Crystal	Method	Remark	Distance to the nearest Mg atom (at the step's foot) [Å]	Magnitude of its Hirshfeld spin moment (at the step's foot) [μB]
one Mo adatom at the triangular-microfaceted B step of the Mg(0001) surface	r2SCAN+rVV10	the adatom is metastable, as it's lower once it enters or rearranges the surface; functionals disagree on its spin	2.84	4.16